{"formula": "the reaction CH3NH2* → CH2NH2* + H* on Al-terminated Al3Ta(110)", "xc": "harmonic transition-state theory on r²SCAN+rVV10//rev-vdW-DF2", "remark": "the same calculation in rev-vdW-DF2 missed its lab check on barriers; a lower minimum than the products' lies just after the saddle", "log10 of the backward rate constant in s⁻¹ (300 °C, per site at unit coverages)": 3.0}
{"formula": "a-TiO2 with an OH site density of 4.1 sites/nm²", "case": "bis(cyclopentadienyl)ruthenium adsorbed, supercell area 1.46 nm², p_gas = 10 Pa", "xc": "transition-state theory on r²SCAN+rVV10", "remark": "not checked against measurements; one patch of a glass that a learned potential made", "log10 of the equilibrium fractional coverage by the intact molecule, ignoring reactions (250 °C)": -3.2}
{"formula": "transition state in the aqueous cleavage of the Sn-O bond of Sn(OH)3-OSn(OH)3 (a cluster model of SnO2) by OH⁻", "case": "4 further explicit waters, etchant at 1 mol/L, hydrolysis; at this point: Sn-O breaks", "xc": "ωB97M-V/SMD//B3LYP-D4", "Sn-O Wiberg bond order (bond to the leaving group)": 0.07, "intrinsic atomic orbital charge on the central Sn [e]": 1.93, "intrinsic atomic orbital charge on the leaving O [e]": -0.88}
{"formula": "fluorite-type CoSi2", "sg": "Fm-3m", "case": "vacancy-assisted diffusion of substitutional Ge on Si sites, path: the lowest for long-range travel", "xc": "DFT-PBEsol", "remark": "not checked against measurements", "migration barrier [eV]": 1.71}
{"formula": "ordered Hf0.5Zr0.5O2", "sg": "Pc", "case": "point defect V_{Hf}, polar orthorhombic phase, Hf and Zr in alternate (001) planes, charge -1, spin 1/2, about C1 symmetry, nucleus: Zr with 7 O at 2.07 to 2.42 Å, 3.26 Å from the atom with the most spin", "xc": "r²SCAN on HSE06 geometries", "remark": "the state is in doubt; the isotropic part is numerically unsure by about 3 MHz; the isotropic part lacks core polarization; in a test radical the isotropic part was over 25% off the all-electron value", "isotropic ⁹¹Zr hyperfine coupling a [MHz]": 3.69}
{"formula": "Ir", "sg": "Fm-3m", "case": "selenium on the iridium sublattice at the γ_us configuration for (111) slip by 1/6[11-2]", "xc": "RPBE on r²SCAN geometries", "remark": "not checked against measurements", "segregation energy (on the site nearest the fault plane, negative if bound) [eV]": -0.483}
{"formula": "organosilicate glass (SiCOH) with 25% of the bridging O atoms replaced by CH2 (Si32C16O48H32 supercell)", "case": "reaction Si-O + NH3 → Si-NH2 + H-O of one molecule with one Si-O bond, for one 1.62 Å Si–O bond selected for low product energy, attacked Si coordinated by 4 O, leaving O by 2 Si, Si–O–Si angle 131°", "xc": "r²SCAN+rVV10", "remark": "not checked against measurements; the glass is a bond-switching model", "energy of the molecule beside the bond before it reacts (relative to the free gas and the empty glass) [eV]": -0.48}
{"formula": "GaN", "case": "point defect Ga_{N}, charge +3, spin 1/2, about Cs symmetry, nucleus: Ga with 2 N at 2.13 Å and 3 Ga at 2.38 to 2.39 Å, part of the defect and with the most spin", "xc": "DD-PBE0 on HSE06 geometries", "remark": "this charge is never the stable one; the isotropic part lacks core polarization", "isotropic ⁶⁹Ga hyperfine coupling a [MHz]": 422, "axial ⁶⁹Ga hyperfine coupling b (A∥ = a + 2b) [MHz]": 123}
{"formula": "reaction chain-C6* → CCCC* + C2* on Si-terminated IrSi(011) (axes b < a < c)", "case": "chain-C6: a chain of bare carbon atoms", "xc": "harmonic transition-state theory on rev-vdW-DF2", "remark": "this method missed its lab check on barriers", "log10 of the forward rate constant in s⁻¹ (200 °C)": -4.6, "log10 of the forward rate constant in s⁻¹ (300 °C)": -1.6, "log10 of the forward rate constant in s⁻¹ (400 °C)": 0.6, "log10 of the backward rate constant in s⁻¹ (300 °C, per site at unit coverages)": 3.2}
{"formula": "an N dangling bond (backed by three Ga) near the interface of Al2SiO5 on GaN(0001)", "case": "1.1 Å into the GaN from interface 2, the N face, (000-1), of GaN against Al2SiO5, total charge 0, reaction: among the atoms of N• + H2, a step that breaks N-H and forms N-H", "xc": "DFT-HSE06", "remark": "one path at one site in one model; the dangling bond's spin starts on another atom; not checked against measurements", "energy of the initial state relative to the neutral dangling bond alone and H2 in the gas [eV]": 0.20, "energy of the final state relative to the neutral dangling bond alone and H2 in the gas [eV]": 0.20, "reaction energy from separated reactants to separated products [eV]": -0.33}
{"formula": "reaction CHOH* → HCO* + H* on Ru/Si-terminated CsCl-type RuSi(110)", "xc": "rev-vdW-DF2", "O-H distance in the transition state (breaking bond) [Å]": 1.48, "magnitude of the transition state's imaginary frequency (rigid slab) [cm-1]": 891, "net Bader charge on the adsorbate in the transition state [e]": -0.16, "zero-point correction to the forward barrier [eV]": -0.21}
{"formula": "hydrogenated silicon-rich silicon nitride (SRN, a-SiN:H, H atomic fraction 13%) represented by Si52N56H16", "case": "reaction Si-Si + HF → Si-F + H-Si of one molecule with one Si-Si bond, avg. over 3 typical bond sites", "xc": "PBE0-D3(BJ) on r²SCAN+rVV10 geometries", "remark": "the same calculation in r2SCAN+rVV10 missed its lab check on reaction energies; the glass is a bond-switching model; many such bonds gave no path", "reaction energy (from the free gas and the empty glass, negative if favourable) [eV]": -0.79}
{"formula": "amorphous InGaZnO4 quenched at 270 K/ps", "case": "O atom (bonded to 1 In, 1 Ga and 1 Zn; to 1 In, 1 Ga and 2 Zn without the defect; 2.71 Å from the defect) at an O vacancy (charge +2; the missing O was bonded to 3 In and 1 Ga; nearest metals In at 2.0 Å, In at 2.2 Å, Ga at 2.8 Å, In at 2.8 Å and In at 3.5 Å)", "xc": "DFT-r2SCAN", "remark": "such values missed their lab check; a learned potential made the glass; the structure isn't a minimum in HSE06; includes a lasting rearrangement of the glass", "quadrupole coupling C_Q of ¹⁷O [MHz]": 3.37, "field-gradient asymmetry η": 0.78}
{"formula": "β-Si3N4", "sg": "P63/m", "case": "Nb on Si's site, net spin 2 μB at charge -1 and 1 μB at charge -2", "xc": "DFT-r2SCAN", "mass-weighted displacement ΔQ between the charge states (-1/-2) [amu^½ Å]": 2.21, "largest displacement of an atom between the charge states (-1/-2) [Å]": 0.18}
{"formula": "reaction cyclo[C(CCH)CCHCHCH]* → cyclo[C(C)CCHCHCH]* + CH* on Al/Ni-terminated NiAl(110)", "xc": "harmonic transition-state theory on RPBE//rev-vdW-DF2", "log10 of the forward rate constant in s⁻¹ (200 °C)": -5.2, "log10 of the forward rate constant in s⁻¹ (300 °C)": -2.1, "log10 of the forward rate constant in s⁻¹ (400 °C)": 0.1, "log10 of the backward rate constant in s⁻¹ (300 °C, per site at unit coverages)": 4.7}
{"formula": "an extra Zn atom in amorphous InGaZnO4", "case": "charge +2, mean over cells", "xc": "DFT-r2SCAN", "remark": "a learned potential made the glass", "Bader charge of Zn (at the transition state of migration) [e]": 1.28, "net spin moment (at the transition state of migration) [μB]": 0, "distance from Zn to its nearest atom (at the transition state of migration) [Å]": 1.87, "strain energy of the glass (at the transition state of migration) [eV]": 3.44}
{"formula": "Si(100)-2×1 surface with one NH2 and one H per dimer and all NH2 groups aligned on one side of the row", "case": "reaction N-H* + ZrCl4 → N-ZrCl3* + HCl (first ligand exchange), 1.18 nm² supercell", "xc": "HSE06-D3(BJ)//r²SCAN+rVV10", "remark": "r2SCAN+rVV10 missed its lab check on barriers; a higher saddle may lie on the way", "activation barrier (from the adsorbed state) [eV]": 1.07, "transition-state energy (relative to the separated reactants) [eV]": -0.91, "reverse barrier (from an intermediate) [eV]": 0.53, "overall barrier (largest rise from any state to a later one, desorption included) [eV]": 1.79}
{"formula": "SiC* → C* + Si* on Mo(110)", "xc": "RPBE//rev-vdW-DF2", "activation barrier from the adsorbed reactant [eV]": 0.30}
{"formula": "Ru", "sg": "P63/mmc", "case": "triangular 15-atom Ru islands on the (0001) surface, unreconstructed, one layer high on the crystal's own sites, 6×6 cell, one bounded by A steps (square microfacets) and one by B steps (triangular microfacets)", "xc": "RPBE on rescaled PBEsol geometries", "remark": "not checked against measurements; includes the corners and the periodic images", "energy of the A-step island minus the B-step island's [meV]": 1588, "energy of the A-step island minus the B-step island's (per atomic spacing of perimeter) [meV]": 96.6}
{"formula": "gas-phase conversion of SiH2I2 to SiH2ClI via protonolysis by HCl with release of HI", "xc": "CCSD(T)//ωB97X-D3(BJ)", "remark": "the same calculation in ωB97M-V missed its lab check on activation energies; its basis overbinds saddles with such heavy atoms, so the barrier is probably too low", "activation enthalpy at 298 K (from separated reactants, singlet path) [kJ/mol]": 147.6}
{"formula": "wurtzite AlN doped with 8.33% Y on the cation sites", "case": "(0001) film, ε_xx = ε_yy = 0%, single SQS cell (Al44Y4N48), single ferroelectric domain", "xc": "r²SCAN+rVV10", "remark": "not checked against measurements", "piezoelectric constant e33 [C/m²]": 1.71, "piezoelectric constant e31 [C/m²]": -0.66, "piezoelectric constant e15 [C/m²]": -0.34, "piezoelectric constant e31,f of a clamped film [C/m²]": -1.27}
{"formula": "N-doped amorphous Ga-Zn-O (one N_O, Ga:Zn = 2:1)", "case": "O site, d(O–Ga) = 1.85, 2.03 Å and d(O–Zn) = 2.12, 2.15 Å in the pristine structure", "xc": "DFT-HSE06", "remark": "a learned potential made the glass; not checked against measurements, and a related check on crystals missed; the RPA puts such levels lower in energy; one site in one model; includes a lasting rearrangement of the glass", "transition level below conduction band (+1/-1) [eV]": 1.24}
{"formula": "amorphous oxide with a metal composition of In:Ga:Zn = 1:1:4", "case": "O atom (bonded to 1 In, 1 Ga and 1 Zn; 1.85 Å from the defect) at interstitial H (charge -1; as a hydroxyl; nearest metals Ga at 2.5 Å, Zn at 2.6 Å, Zn at 2.6 Å, In at 2.6 Å and Zn at 2.7 Å)", "xc": "LAK on r²SCAN geometries", "remark": "such values missed their lab check; a learned potential made the glass; it may ionize in a larger cell; metals trap two of the electrons, and in HSE06 such forms are almost never as stable as charge +1", "quadrupole coupling C_Q of ¹⁷O [MHz]": 3.64}
{"formula": "an isolated pair of neutral Br and La atoms", "case": "lowest electronic state found, relative to the separate atoms", "xc": "scalar-relativistic CCSD(T)", "remark": "not checked against measurements", "interaction energy (1 Å apart) [eV]": 244.4, "interaction energy (1.1 Å apart) [eV]": 167.5, "interaction energy (1.2 Å apart) [eV]": 116.1, "interaction energy (1.3 Å apart) [eV]": 80.53, "interaction energy (1.5 Å apart) [eV]": 37.19, "interaction energy (1.6 Å apart) [eV]": 24.48}
{"formula": "EtSH adsorbed on hydroxylated monoclinic HfO2(001), with 7.6 bridging OH per nm²", "case": "coverage 0.95 per nm², intact", "xc": "RPBE-D3//r²SCAN+rVV10", "remark": "not checked against measurements", "adsorption energy (negative if bound) [eV]": -0.73}
{"formula": "amorphous oxide with a metal composition of In:Ga:Zn = 1:3:2", "case": "Zn atom (neighbours O at 1.91, 1.92 and 2.02 Å; H at 1.87 Å; nearest metal Ga at 2.96 Å; 1.87 Å from the defect) at interstitial H (charge -1; as H on metal; nearest metals Zn at 1.9 Å, In at 1.9 Å, Ga at 2.6 Å, In at 2.8 Å and Zn at 2.8 Å)", "xc": "LAK on r²SCAN geometries", "remark": "such values missed their lab check; a learned potential made the glass; usually not the lowest form at this charge; includes a lasting rearrangement of the glass", "quadrupole coupling C_Q of ⁶⁷Zn [MHz]": -33.1, "field-gradient asymmetry η": 0.84}
{"formula": "WC", "sg": "P-6m2", "case": "Ni diffusing by the vacancy mechanism, on the C sublattice, in a pair with one C vacancy", "xc": "DFT-r2SCAN", "remark": "this method missed its lab check", "activation energy of diffusion at a fixed vacancy concentration [eV]": 2.44}
{"formula": "V", "sg": "Im-3m", "case": "at the r2SCAN equilibrium geometry", "xc": "LAK", "mean Fermi velocity [×10⁵ m/s]": 4.79}
{"formula": "first intermediate in the aqueous cleavage of the Si-O bond of Si(OH)3-OH by H3PO4", "case": "3 further explicit waters, etchant at 1 mol/L, associative path; at this point: adduct", "xc": "B3LYP-D4/C-PCM", "Si-O distance (bond to the leaving group) [Å]": 1.663}
{"formula": "gaseous IrCl(PF3)2", "case": "name: chlorobis(trifluorophosphine)iridium", "xc": "ωB97M-V//ωB97X-D3(BJ)", "root-mean-square radius of the extra electron's orbital in the relaxed anion [Å]": 2.0}
{"formula": "splitting of a free WOF2 molecule into neutral WF2 and O fragments", "xc": "B2GP-PLYP-D3(BJ)//ωB97X-D3(BJ)", "remark": "not checked against measurements; a ground state's spin is unsure", "bond dissociation energy at 0 K [eV]": 7.62}
{"formula": "gaseous Fe(NO)", "case": "name: nitrosyliron", "xc": "ωB97X-D3(BJ)", "remark": "a ground state's spin is unsure", "Hirshfeld charge on the Fe atom [e]": 0.20, "Hirshfeld charge on the nitrosyl ligand [e]": -0.20, "Hirshfeld spin population on the Fe atom": 4.33, "Hirshfeld spin population on the nitrosyl ligand": -1.33}